[r2SCAN ΔSCF on HSE06 geometries] SiO2 on the polar faces of 4H-SiC, Si atom (bonded to 4 C at 1.73 to 1.95 Å; 2.8 Å from the defect's centre; 3.7 Å into the 4H-SiC from the interface at the Si face (0001) of 4H-SiC) at a Si vacancy (charge +2; 5.8 Å into the 4H-SiC from the interface at the Si face (0001) of 4H-SiC) in a stack (remark: atoms' shifts narrowly missed their lab check; one small model of the interface; atoms move off their sites; the frozen core made Si's shifts 12% too large in test molecules): core-level Si 2p binding-energy shift (relative to the mean line inside the 4H-SiC without the defect) = 0.35 eV
[PBEsol ΔSCF on HSE06 geometries] nitrided SiO₂/Si(001), Si atom (bonded to 2 N at 1.73 to 1.75 Å and 2 Si at 2.34 to 2.36 Å; bonded to the added N; 1.2 Å into the Si from the interface) at a regular Si-Si bond with added NH (charge 0; 0.8 Å into the Si from the interface) in a stack (remark: atoms' shifts narrowly missed their lab check; one small model of the interface; the frozen core made Si's shifts 12% too large in test molecules): core-level Si 2p binding-energy shift (relative to the mean line inside the Si without the defect) = 0.97 eV, initial-state part of the Si 2p shift (relative to the mean line inside the Si without the defect) = 0.47 eV, final-state (screening) part of the Si 2p shift (relative to the mean line inside the Si without the defect) = 0.50 eV
[HSE06 ΔSCF on r2SCAN geometries] hafnon (HfO₄Si), Si–N defect pair (SiHf–NO), charge -1, atom: Si with 1 N at 1.71 Å, 4 O at 1.74 to 2.06 Å and 1 Si at 2.61 Å, part of the defect (remark: such values missed their lab check; the frozen core may make Si's shifts 10 to 20% too large): core-level Si 2p binding-energy shift (relative to the perfect crystal) = 1.26 eV
[r2SCAN ΔSCF on HSE06 geometries] coherent epitaxial Si₀.₅Ge₀.₅ film on Si(001), Si atom (bonded to 3 Si at 2.36 to 2.60 Å and 1 Ge at 2.41 Å; 2.1 Å from the defect's centre; 0.5 Å into the Si from the interface) at a Ge vacancy (charge -2; 0.7 Å into the Si0.5Ge0.5 from the interface) in a stack (remark: atoms' shifts narrowly missed their lab check; one small model of the interface; the frozen core made Si's shifts 12% too large in test molecules; includes this model's interface dipole): core-level Si 2p binding-energy shift (relative to the mean line inside the Si0.5Ge0.5 without the defect) = -0.71 eV
[HSE06 ΔSCF] nitrided SiO2 on Si0.75Ge0.25(110) strained to Si, Si atom (bonded to 3 O at 1.60 to 1.61 Å and 1 N at 1.73 Å; bonded to the added O; 0.8 Å into the amorphous SiO2 from the interface) at an N dangling bond (backed by two Si) with O in place of the N (charge 0; 0.1 Å into the amorphous SiO2 from the interface) in a stack (remark: atoms' shifts narrowly missed their lab check; one small model of the interface; the frozen core made Si's shifts 12% too large in test molecules): core-level Si 2p binding-energy shift (relative to the same atom without the defect) = 0.37 eV